When the reaction HCOOH → O2CH* + H* (by O-H scission) on amorphous Al2O3 with 7.2×10¹⁴ OH/cm² (1.11 nm² of surface per supercell) is calculated with r2SCAN+rVV10 (remark: one patch of a glass that a learned potential made; the slab has a lower form), the Bader atomic charge of the Al atom taking part in the reaction, at the transition state is 2.60 e and the Bader atomic charge of the H atom taking part in the reaction, at the transition state is 0.63 e.